DFT results

Cu (111)/TiRe (100) interface, coincidence cell 3; r2SCAN+rVV10; work of interfacial separation 4.15 J/m2; shortest nearest-neighbour distance across the interface 2.53 Å; V_CPD 0.269 eV
BeO (11-20)/Ge (100) interface; r2SCAN+rVV10; work of interfacial separation 0.425 J/m2; shortest nearest-neighbour distance across the interface 2.25 Å; interface dipole -0.505 eV
RbSmO2 (10-14)/GaAs (111)B interface; r2SCAN+rVV10; work of interfacial separation 1.07 J/m2; shortest nearest-neighbour distance across the interface 1.82 Å; interface dipole -2.31 eV
K3P (10-10)/ScAlN2 (100) [wurtzite (11-20)] interface; r2SCAN+rVV10; work of interfacial separation 0.842 J/m2; shortest nearest-neighbour distance across the interface 2.28 Å; interface dipole -2.31 eV
Im-3m W(110) on P63/mmc Nb2GaC(0001); r2SCAN+rVV10; work of interfacial separation 5.61 J/m2; shortest nearest-neighbour distance across the interface 2.64 Å; V_CPD 0.214 eV
Pm-3m LuMg(100) on Pmc21 InGaN2(010) [wurtzite (10-10)]; r2SCAN+rVV10 (remark: this method failed a lab check: work of separation); work of interfacial separation 3.03 J/m2
Mg (0001)/Ca (111) interface; r2SCAN+rVV10; work of interfacial separation 1.21 J/m2; shortest nearest-neighbour distance across the interface 3.17 Å; V_CPD 0.731 eV
TiO (001)/RbLaO2 (0001) interface; r2SCAN+rVV10 (remark: this method failed a lab check: work of separation); work of interfacial separation 0.349 J/m2
Cu2CdSiTe4 (001)/hexagonal MoTe2 (0001) interface; r2SCAN+rVV10; work of interfacial separation 0.329 J/m2; shortest nearest-neighbour distance across the interface 2.63 Å; interface dipole 0.360 eV
MgB7 (001)/Mg3Nb6O11 (0001) interface; r2SCAN+rVV10; work of interfacial separation 1.76 J/m2; shortest nearest-neighbour distance across the interface 1.97 Å; interface dipole 1.05 eV
MoB (001)/Cu (111) interface; r2SCAN+rVV10; work of interfacial separation 3.91 J/m2; shortest nearest-neighbour distance across the interface 2.10 Å; V_CPD -0.238 eV
Bi2Al4O9 (001)/Ge (100) interface, coincidence cell 3; r2SCAN+rVV10; work of interfacial separation 0.805 J/m2; shortest nearest-neighbour distance across the interface 1.88 Å; interface dipole -1.09 eV
Na (110)/GdTaO4 (001) interface; r2SCAN+rVV10 (remark: this method failed a lab check: work of separation); work of interfacial separation 0.567 J/m2
Fm-3m ScS(100) on Fm-3m MgSe(100); r2SCAN+rVV10 (remark: this method failed a lab check: work of separation); work of interfacial separation 0.438 J/m2
P-3m1 ZrTe2(0001) on P4/mbm RbAlF4(100), fit 2; r2SCAN+rVV10 (remark: this method failed a lab check: work of separation); work of interfacial separation 0.197 J/m2
Fd-3m YPt2(111) on Fm-3m Pd(111); r2SCAN+rVV10; work of interfacial separation 4.17 J/m2; shortest nearest-neighbour distance across the interface 2.45 Å; V_CPD -1.59 eV
Pm-3m YMg(110) on Pm-3m TbMg(110); r2SCAN+rVV10; work of interfacial separation 2.26 J/m2; shortest nearest-neighbour distance across the interface 3.28 Å; V_CPD 0.0533 eV
Cu2SnTe3 (010)/TiSi2 (010) [Fddd] interface; r2SCAN+rVV10; work of interfacial separation 1.54 J/m2; shortest nearest-neighbour distance across the interface 2.25 Å; V_CPD 0.0616 eV
TaN (10-10) [P-6m2]/Ni2B (110) interface; r2SCAN+rVV10; work of interfacial separation 3.19 J/m2; shortest nearest-neighbour distance across the interface 1.91 Å; V_CPD 0.632 eV
ZrRh3 (110)/ScRh3 (110) interface, coincidence cell 3; r2SCAN+rVV10; work of interfacial separation 5.54 J/m2; shortest nearest-neighbour distance across the interface 2.75 Å; V_CPD -0.528 eV
P-4m2 AlInP2(100) [zincblende (110)] on I-42d ZnSnP2(110); r2SCAN+rVV10; work of interfacial separation 2.05 J/m2; shortest nearest-neighbour distance across the interface 2.35 Å; interface dipole -0.00692 eV
Cmcm ZrSi(010) on Fm-3m Au(100), fit 2; r2SCAN+rVV10; work of interfacial separation 2.88 J/m2; shortest nearest-neighbour distance across the interface 2.42 Å; V_CPD -0.659 eV
Mo3Al2C (100)/Ta (100) interface, coincidence cell 2; r2SCAN+rVV10; work of interfacial separation 5.34 J/m2; shortest nearest-neighbour distance across the interface 2.27 Å; V_CPD 0.493 eV
Pd2Si (11-21)/Ag2F (01-11) interface; r2SCAN+rVV10; work of interfacial separation 1.80 J/m2; shortest nearest-neighbour distance across the interface 1.71 Å; V_CPD 0.333 eV